First-principles data

Calculations on a ferroelectric o-phase (Pca21) Hf₀.₅Zr₀.₅O₂ (111) layer between two grounded Ru (0001) contacts (6 cation planes thick, ordered alloy, hcp Ru strained to fit the film, abrupt single-domain model, polarization counted from cubic fluorite, with Al in place of all the outermost cations and 1/2 O removed for each outermost cation at its top interface, polarized toward the top interface) with RPBE on r2SCAN+rVV10 geometries (remark: not checked against measurements) yield a shift in the top-electrode electron injection barrier, referenced to the stoichiometric interface of -0.17 eV.

Calculations on a ferroelectric o-phase (Pca21) Hf₀.₅Zr₀.₅O₂ (001) layer between two grounded W (110) contacts (8 cation layers thick, ordered alloy, bcc W strained to match the film, abrupt interfaces, single domain, polarization relative to cubic fluorite, 1/2 extra H per outermost cation at the top interface, P pointing toward that interface) with r2SCAN+rVV10 (remark: not checked against measurements) yield a shift in the top-electrode electron injection barrier, referenced to the stoichiometric interface of -0.15 eV.

With PBEsol on r2SCAN+rVV10 geometries, we obtain for a ferroelectric o-phase (Pca21) Hf₀.₅Zr₀.₅O₂ (001) layer between two grounded Mo (110) contacts (8 cation planes thick, ordered alloy, bcc Mo strained to fit the film, abrupt single-domain model, polarization counted from cubic fluorite, with 1 O removed for each outermost cation at its top interface, polarized toward the top interface) (remark: not checked against measurements) a shift in the top-electrode electron injection barrier, referenced to the stoichiometric interface of -0.82 eV.